Simulation summary

GGA-PBE gives BaSi2 [I4_1/amd, #141] a unit-cell edge length a of 4.679 angstrom, a cell length c of 14.21 angstrom, a ρ of 4.131 g/cm³, an average distance from each atom to its closest neighbor of 2.681 angstrom and a minimum atomic pair distance r_min of 2.355 angstrom. In the lab, BaSi2 (orthorhombic BaSi2 type, Pnma) shows a density of 3.68 g/cm³.
PET-MAD-S 1.6 (machine-learned potential) gives AlB3N3P [Cm, #8] a formation enthalpy of -0.7 eV per atom.
rev-vdW-DF2 gives a neutral Fe vacancy in FeSe [P4/nmm] (under -1.5% of biaxial strain in the (001) plane, 32-atom cell) (remark: doubtful) a mean outward relaxation of the nearest neighbours around the defect of -0.024 angstrom and a greatest distance moved by any host atom of 0.043 angstrom.
EAM (force field) predicts that Ag3Pd [Pm-3m, #221] has an incompressibility of 112 GPa.
LDA predicts that GaAlAsP [I212121] has a maximum phonon frequency at Γ (simulation cell) of 436.1 cm-1 and a ΔE_mix vs. P-4m2 GaAlP2 and P-4m2 GaAlAs2 of 2.673 meV per atom.
GGA-PBE predicts that a (110)-oriented surface of pyrite-type RuO2 (3.4 Å slab) has a density of states within about 0.2 eV of the Fermi energy of 0.819 states/eV per atom.
PET-OMat-S (machine-learned potential) gives neutral Se on the Te site in Zn2SeTe [P-4m2, #115] (supercell size: 32 atoms, reference: pure elements) a defect formation enthalpy ΔH_f of -0.5 eV.
HSE06@PBE gives Sn2Si3C5 [R3m, #160] a calculated largest gap near E_F of 1.608 eV and a calculated gap between the highest occupied and lowest unoccupied levels of 1.608 eV.
rigid-ion Morse (force field) gives GeSiO4 [C2, #5] (remark: doubtful) a V/N of 19 Å³/atom.
LDA gives a (0001)-oriented surface of layered hexagonal AlN (10.5 Å slab) (remark: doubtful: it includes the strain energy of another functional's geometry) a specific surface energy of 1.2 J/m².
GGA-PBE predicts that P substituting for Te (3-fold site) in a sheet of Sb2Te3 (16.7% P) has a thickness between the outermost atoms of 7.656 angstrom, a ⟨d_NN⟩ (dopant site, 3-fold coordination) of 2.669 angstrom and a change in the in-plane area per atom of -6.065 %.
MACE-MPA-0 (machine-learned potential) gives CaSi4 [Fmmm, #69] (remark: doubtful) a G_VRH of 20.06 GPa, an E_VRH of 55.15 GPa, a maximum phonon frequency at Γ (simulation cell) of 295.2 cm-1, a Voigt-Reuss-Hill Poisson ratio ν_VRH of 0.375, a longitudinal wave velocity of the polycrystalline aggregate of 6.037 km/s and a transverse acoustic velocity v_T in polycrystalline form of 2.702 km/s.
GGA-PBEsol gives a (100)-oriented surface of K5Sr2As3 [I4/mmm, #139] (10.8 Å slab) a valence band maximum below the vacuum level of 2.5 eV.
LDA gives KNa3Te2 [P-4m2] a formation enthalpy of -0.9 eV per atom.
r²SCAN gives a (10-10)-oriented surface of ZrS [P6_3/mmc, #194] (8.7 Å slab) a density of states within about 0.2 eV of the Fermi energy of 0.773 states/eV per atom.
r²SCAN gives neutral H at an interstitial site in C15 SrPt2 (24-atom supercell) a density of states within about 0.4 eV of the Fermi energy of 0.507 states/eV per atom.
vdW-DF-C09 gives a (110)-oriented surface of body-centered cubic V (16.7 Å slab) a calculated band gap E_g of 0.0 eV. Experiment gives bulk V (Im-3m) a band gap of 0 eV (a metal, no gap).
AM05 predicts that a substitutional Cd impurity at the Au site (2-fold site) in Au2P3 [C2/m, #12] (sublattice concentration 1/12) (remark: doubtful: it includes the strain energy of another functional's geometry) has an energy of substitution of 0.5 eV.
PET-OMAD-S (machine-learned potential) gives a (10-10)-oriented surface of NiAg [R-3m, #166] (6.2 Å slab) a specific surface energy of 1.3 J/m².
PET-OMat-S (machine-learned potential) predicts that a (11-20)-oriented surface of Pb2SeTe [R-3m, #166] (4.5 Å slab) has a specific surface energy of 0.2 J/m².
HSE06+D3(BJ) predicts that SiGe3O8 [P-4m2, #115] has a calculated band gap E_g of 5.2 eV.
GGA-PBE predicts that Ba2WTeO8 [I-4] (remark: doubtful: it includes the strain energy of another functional's geometry) has a formation enthalpy of -2.1 eV per atom.
PBE+D3 predicts that a (110)-oriented surface of CdO [F-43m, #216] (5.4 Å slab) has a calculated direct band gap of 0.787 eV. Measurements on bulk CdO (rock salt, Fm-3m) find a smallest direct gap of 2.3 eV.
r²SCAN predicts that the neutral N vacancy in TiNbN2 [I4_1/amd, #141] (32-atom supercell) has a density of states within about 0.4 eV of the Fermi energy of 0.453 states/eV per atom.
PBE0@PBE predicts that a two-dimensional crystal of NbSeSI2 has a valence band maximum below the vacuum level of 5.9 eV.
LDA predicts that WGeSi [I4mm, #107] has a density of states within about 0.2 eV of the Fermi energy of 0.169 states/eV per atom and a mean carrier speed at the Fermi energy of 4.904 10⁵ m/s.
GGA-PBEsol predicts that Ba2F2ICl [P4mm, #99] has a maximum phonon frequency at Γ (simulation cell) of 308.7 cm-1.
LDA predicts that Sb substituting for Ge (next to 3 Ni and 3 Pt) in Pt3Ni4Ge3Si [P3m1] (11.1% Sb) has a density of states within about 0.4 eV of the Fermi energy of 0.374 states/eV per atom.
AM05 predicts that a (010)-oriented surface of Ge2NPO [Cc, #9] (12.4 Å slab) has a valence band maximum below the vacuum level of 5.5 eV.
AM05 predicts that a neutral native Ga interstitial in Ga4Al2P5N [C2, #5] (supercell size: 36 atoms, reference: pure elements) (remark: doubtful: it includes the strain energy of another functional's geometry) has a defect formation enthalpy ΔH_f of 2.9 eV.
GGA-PBEsol gives Hg2SeTe [Pmc2_1, #26] a formation enthalpy of -0.2 eV per atom.
GLLB-SC gives the (001) surface of InScO3 [C2/m] (6.6 Å film) a calculated band gap E_g of 5.4 eV.